First-principles data

When trigonal Br₂La₂Si [P-3m1] is calculated with evGW0@r2SCAN, the calculated bandgap energy is 0.62 eV.